Computed values

Formula & Symmetry & Method & O spin moment magnitude (with SOC) [μB] & Total spin moment M_spin with spin–orbit coupling (SOC) [μB per formula unit] \\
\hline
HfScSr2O6 & C2/m & r2SCAN & 0.17 & 1.00 \\